Al2PAs (R3m), neutral P vacancy, 52-atom cell
functional: LDA
mean outward shift of the defect site's first shell of neighbours: -0.216 Å
largest shift of a host atom: 0.629 Å

Ga5AlN6 (Cm), neutral Al-on-Ga antisite (site 1 of 5), 36-atom cell
functional: PBEsol
mean outward shift of the defect site's first shell of neighbours: -0.048 Å
largest shift of a host atom: 0.051 Å

trigonal MgZn2O3 (No. 156), neutral O vacancy defect (Vac_O) (site 5 of 6), supercell of 36 atoms
functional: r2SCAN
mean outward shift of the defect site's first shell of neighbours: -0.219 Å
largest shift of a host atom: 0.316 Å

tetragonal HfZrO4 (No. 115), neutral Hf-on-Zr antisite (Hf_Zr), supercell of 48 atoms
functional: r2SCAN
mean outward shift of the defect site's first shell of neighbours: -0.022 Å
largest shift of a host atom: 0.022 Å

trigonal In4Se3S (No. 156), neutral S-on-Se antisite (S_Se) (site 2 of 3), supercell of 32 atoms
functional: PBE+D3(BJ)
mean outward shift of the defect site's first shell of neighbours: -0.032 Å
largest shift of a host atom: 0.032 Å

LuFe2 (Fd-3m), neutral Fe vacancy, 24-atom cell
functional: PBEsol
mean outward shift of the defect site's first shell of neighbours: 0.059 Å
largest shift of a host atom: 0.102 Å

rhombohedral ZnCdC2O6 (No. 148), neutral Zn-on-Cd antisite (Zn_Cd), supercell of 40 atoms
functional: PBE
mean outward shift of the defect site's first shell of neighbours: -0.132 Å
largest shift of a host atom: 0.144 Å

trigonal Ag9InGaBi (No. 143), neutral Ag vacancy defect (Vac_Ag) (next to 8 Ag, 1 Bi, 1 Ga and 2 In), supercell of 36 atoms
functional: PBE
mean outward shift of the defect site's first shell of neighbours: -0.043 Å
largest shift of a host atom: 0.187 Å

rhombohedral Ga2AlInO6 (No. 146), neutral Al vacancy defect (Vac_Al), supercell of 40 atoms
functional: PBEsol
mean outward shift of the defect site's first shell of neighbours: 0.191 Å
largest shift of a host atom: 0.234 Å

hexagonal HfZrN2 (No. 187), neutral Zr vacancy defect (Vac_Zr), supercell of 36 atoms
functional: PBEsol
mean outward shift of the defect site's first shell of neighbours: 0.090 Å
largest shift of a host atom: 0.092 Å

monoclinic InGaAl2O6 (No. 8), neutral Al vacancy defect (Vac_Al) (6-fold site), supercell of 30 atoms
functional: PBE
mean outward shift of the defect site's first shell of neighbours: 0.322 Å
largest shift of a host atom: 0.468 Å

hexagonal TaWS4 (No. 187), neutral W-on-Ta antisite (W_Ta), supercell of 24 atoms
functional: PBE+D3(BJ)
mean outward shift of the defect site's first shell of neighbours: -0.030 Å
largest shift of a host atom: 0.034 Å